Si2Cl6 on the Si-terminated CoSi2(111) surface bearing 3.4 acetylacetonate ligands per nm², 1.49 nm² cell, acac: acetylacetonate; r²SCAN+rVV10//rev-vdW-DF2 (remark: the same calculation in rev-vdW-DF2 missed its lab check on clean surfaces; the surface itself rearranges; the layer rearranges into a lower form than its reference; the layer has a lower arrangement that the search missed; the clean surface's cell may differ in width); ΔE_ads relative to the clean surface (positive = weaker adsorption): 0.03 eV
AlN(0001) with 75% F coverage relative to the top-layer Al sites, surface F atom (bonded to Al, and to B of the adsorbate; level with the adsorbate-free surface's top heavy atom) beside intact adsorbed BCl3, coverage = 1.00/nm2; r²SCAN ΔSCF on r²SCAN+rVV10 geometries (remark: its lab check passed, but had no case like this; the slab has an unscreened polarization field; the slab's own field lowers the top's lines by roughly 0.55 eV against the substrate's; a bond of the surface opens); F 1s binding energy (referenced to the vacuum level of the adsorbate-free surface, calibrated to one measured line): 694.19 eV
bare amorphous Al2O3, C atom (bonded to 2 H, C and Zn) of intact adsorbed ZnEt2, coverage 0.90 per nm²; r²SCAN ΔSCF on r²SCAN+rVV10 geometries (remark: its lab check passed, but had no case like this; one small patch, and a learned potential made the glass; at best metastable, as a reacted form is lower; a bond of the surface opens); C 1s binding energy (referenced to the vacuum level of the adsorbate-free surface, calibrated to one measured line): 288.95 eV
Si(001) with an overlayer of SiO2, Si atom (bonded to 3 O at 1.64 to 1.69 Å and 1 S at 2.00 Å; bonded to the added S; 3.1 Å into the amorphous SiO2 from the interface) at a Si dangling bond (backed by three O) with added S (charge -1; 2.9 Å into the amorphous SiO2 from the interface) in a stack; PBEsol ΔSCF on HSE06 geometries (remark: atoms' shifts narrowly missed their lab check; one small model of the interface; the frozen core made Si's shifts 12% too large in test molecules); Si 2p chemical shift relative to the same atom in the absence of the defect: -1.46 eV; initial-state component of the Si 2p CLS vs. the same atom in the defect-free cell: -1.07 eV; final-state term of ΔEB(Si 2p) relative to the same atom in the defect-free model: -0.39 eV
SiBr4 + (CH3)2NNH2 → SiBr3NHN(CH3)2 + HBr (gas-phase protonolysis); r²SCAN-D4//ωB97X-D3(BJ) (remark: the same calculation in ωB97M-V missed its lab check on activation energies; part of the path wasn't followed, so the barrier may be higher); enthalpic barrier at 298 K from infinitely separated reactants along the singlet reaction path: 46.8 kJ mol⁻¹
4H-SiC (P63mc), Si on C's site next to interstitial O, in its lowest form at each charge; r²SCAN (remark: its two charges lie on unlike sites or axes; not checked against measurements); transition level ε(0/2-) measured from the VBM: 2.35 eV; pressure coefficient of the energy separation from the VBM up to the (0/-2) level: 5 meV/GPa; pressure coefficient of the (0/-2) transition level relative to the conduction band, as depth below the CBM: -3 meV/GPa
(101)-oriented α-cristobalite SiO2 with surface concentrations of 2.4 × 10¹⁴ OSi(CH3)3/cm² and 2.4 × 10¹⁴ OH/cm², surface C atom (bonded to 3 H, and to B of the adsorbate; 0.5 Å below the adsorbate-free surface's top heavy atom) beside reacted BH3 (turned into CH6B (with CH3 from the slab, on Si)), coverage = 0.61/nm2; r²SCAN on r²SCAN+rVV10 geometries (remark: one of several forms of this termination; other products may be lower); Bader charge on C in the ground state: -0.57 e; Bader charge on C in the core-hole state, including the charge of the hole: -1.32 e
gallium nitride (GaN), fluorine at an interstitial site next to a manganese-for-gallium substitution, charge -1, spin 2, about Cs symmetry, nucleus: Ga with 4 N at 1.89 to 1.96 Å, 3.23 Å from the atom with the most spin, mean of 2 alike; r²SCAN on HSE06 geometries; ⁶⁹Ga quadrupole coupling constant: -10.9 MHz; atomic spin population (Voronoi partitioning): 0.007 electrons